At the HSE06 on r2SCAN geometries level, an O atom (bonded to 4 In; 2.82 Å from the defect) at an O vacancy holding two H (charge +2; as one H on metal and a hydroxyl; the missing O was bonded to 4 In; nearest metals In at 2.2 Å, In at 2.2 Å, In at 2.2 Å, In at 2.7 Å and In at 3.8 Å) in amorphous InGaO_x (In/Ga = 3/1) (remark: such values missed their lab check; a learned potential made the glass) shows a NQCC C_Q for ¹⁷O of -3.40 MHz.

According to HSE06 on r2SCAN geometries, an O atom (bonded to 1 Ga and 2 Zn; 3.15 Å from the defect) at interstitial H (charge -1; as a hydroxyl; nearest metals Ga at 2.5 Å, Zn at 2.6 Å, Zn at 2.7 Å, Zn at 2.8 Å and Ga at 2.8 Å) in amorphous GaZnO_x (Ga/Zn = 1/2) (remark: such values missed their lab check; a learned potential made the glass; metals trap two of the electrons, and in HSE06 such forms are almost never as stable as charge +1) has a NQCC C_Q for ¹⁷O of 4.52 MHz.

According to LAK on r2SCAN geometries, an O atom (bonded to 3 Ga; 3.82 Å from the defect) at interstitial H (charge +1; as a hydroxyl; nearest metals Ga at 2.4 Å, Ga at 2.5 Å, Ga at 3.0 Å, Ga at 3.1 Å and Ga at 3.2 Å) in amorphous Ga2O3 (remark: such values missed their lab check; a learned potential made the glass) has a NQCC C_Q for ¹⁷O of 6.00 MHz.

According to HSE06 on r2SCAN geometries, an O atom (bonded to 4 In; 2.95 Å from the defect) at an O vacancy (charge 0; the missing O was bonded to 3 In; nearest metals In at 1.8 Å, In at 1.9 Å, In at 2.2 Å, Zn at 3.4 Å and Zn at 3.5 Å) in amorphous In-Zn oxide (In:Zn = 5:1) (remark: such values missed their lab check; a learned potential made the glass; it may ionize in a larger cell; includes a lasting rearrangement of the glass) has a NQCC C_Q for ¹⁷O of -2.91 MHz.

According to LAK on r2SCAN geometries, an O atom (bonded to 4 In; 2.89 Å from the defect) at interstitial H (charge -1; as a hydroxyl; nearest metals Zn at 2.4 Å, Zn at 2.4 Å, In at 2.6 Å, In at 2.7 Å and Ga at 3.1 Å) in a-In–Ga–Zn–O with cation ratio In:Ga:Zn = 5:1:6 (remark: such values missed their lab check; a learned potential made the glass; it may ionize in a larger cell; metals trap two of the electrons, and in HSE06 such forms are almost never as stable as charge +1) has a NQCC C_Q for ¹⁷O of 2.53 MHz.

According to HSE06 on r2SCAN geometries, an O atom (bonded to 2 In and 1 Ga; 3.94 Å from the defect) at interstitial H (charge -1; as H on metal; nearest metals In at 1.9 Å, In at 2.0 Å, Ga at 3.2 Å, Ga at 3.2 Å and In at 3.5 Å) in amorphous InGaO_x (In/Ga = 1/2) (remark: such values missed their lab check; a learned potential made the glass; usually not the lowest form at this charge; includes a lasting rearrangement of the glass) has a NQCC C_Q for ¹⁷O of 5.89 MHz.

At the r2SCAN level, an O atom (bonded to 1 Ga and 2 Zn; 3.41 Å from the defect) at an O vacancy (charge 0; the missing O was bonded to 3 Ga; nearest metals Ga at 1.2 Å, Ga at 1.7 Å, Ga at 3.0 Å, Zn at 3.1 Å and Ga at 3.5 Å) in amorphous In-Ga-Zn oxide (In:Ga:Zn = 1:4:1) (remark: such values missed their lab check; a learned potential made the glass) shows a NQCC C_Q for ¹⁷O of -3.31 MHz and a η (EFG) of 0.85.

At the r2SCAN level, an O atom (bonded to 2 In and 2 Zn; 3.22 Å from the defect) at an O vacancy holding two H (charge 0; as one H on metal and a hydroxyl; the missing O was bonded to 3 In; nearest metals In at 2.0 Å, In at 2.2 Å, In at 2.3 Å, Zn at 3.0 Å and In at 3.2 Å) in am-InGaZnO$_{4}$ (remark: such values missed their lab check; a learned potential made the glass; includes a lasting rearrangement of the glass; the sign means little, as η is near 1) shows a NQCC C_Q for ¹⁷O of -1.87 MHz and a η (EFG) of 1.

At the r2SCAN with semicore states level, an O atom (bonded to 3 Ga at 1.86 to 2.18 Å) in amorphous In-Ga oxide (In:Ga = 1:5) (defect-free, quenched sample 3) (remark: such values missed their lab check; a learned potential made the glass) shows a NQCC C_Q for ¹⁷O of 5.69 MHz.

According to LAK on r2SCAN geometries, an O atom (bonded to 2 Ga and 1 Zn at 1.83 to 1.95 Å) in a-In–Ga–Zn–O with cation ratio In:Ga:Zn = 1:3:2 (sample 6, generated by quenching, no defect introduced) (remark: such values missed their lab check; a learned potential made the glass) has a NQCC C_Q for ¹⁷O of 5.29 MHz.

According to r2SCAN, an O atom (of a hydroxyl; neighbours Ga at 2.02 Å (which has 6 O), Zn at 2.08 Å (4 O); H at 0.987 Å; 0.99 Å from the defect) at interstitial H (charge +1; as a hydroxyl; nearest metals Zn at 2.3 Å, Ga at 2.5 Å, Ga at 2.6 Å, In at 2.6 Å and In at 2.9 Å) in a-In–Ga–Zn–O with cation ratio In:Ga:Zn = 2:1:3 (remark: such values missed their lab check; a learned potential made the glass) has a NQCC C_Q for ¹⁷O of -4.87 MHz and a η (EFG) of 0.52.

At the LAK on r2SCAN geometries level, an O atom (bonded to 2 In and 2 Zn at 1.97 to 2.18 Å) in amorphous In-Zn oxide (In:Zn = 2:1) (defect-free, quenched sample 8) (remark: such values missed their lab check; a learned potential made the glass) shows a NQCC C_Q for ¹⁷O of 1.50 MHz.